* cesium silver fluoride CsAgF3 (space group I4/mcm, No. 140), (100)-oriented surface, thickness t = 12.6 Å: WC N(E) within ~0.2 eV of EF 0.225 states/eV per atom
* WMoS4 (space group Cm), sheet, 1 layer: PBE+D3(BJ) mh* (harmonic average over directions) 0.501 m_e